At the rev-vdW-DF2 level, the elementary step CHCCHO* + * → CHCCH* + O* on Cu(111) shows a carbon-oxygen distance in the activated complex (bond being broken) of 2.07 Å, a ν‡ (magnitude of the imaginary frequency, fixed slab) of 299 cm^-1, a net Bader charge of the adsorbate at the transition state of -1.26 e and a ΔZPE‡ (forward) of -0.11 eV.
At the rev-vdW-DF2 level, the reaction CF3C(O)2CHC(CF3)O* → hfac* + O* on Rh(111) (hfac: hexafluoroacetylacetonate) shows a carbon-oxygen distance in the activated complex (bond being broken) of 1.69 Å, a ν‡ (magnitude of the imaginary frequency, fixed slab) of 268 cm^-1, a net Bader charge of the adsorbate at the transition state of -1.52 e and a ΔZPE‡ (forward) of -0.05 eV.
At the rev-vdW-DF2 level, the reaction COOH* → CO* + OH* on Si-terminated Mo5Si3(110) shows a carbon-oxygen distance in the activated complex (bond being broken) of 1.84 Å, a ν‡ (magnitude of the imaginary frequency, fixed slab) of 232 cm^-1, a net Bader charge of the adsorbate at the transition state of -0.68 e and a ΔZPE‡ (forward) of -0.08 eV.
According to rev-vdW-DF2, the reaction CH3OH* → CH3* + OH* on Al/Ir-terminated IrAl(110) has a carbon-oxygen distance in the activated complex (bond being broken) of 2.20 Å, a ν‡ (magnitude of the imaginary frequency, fixed slab) of 418 cm^-1, a net Bader charge of the adsorbate at the transition state of -0.49 e and a ΔZPE‡ (forward) of -0.16 eV.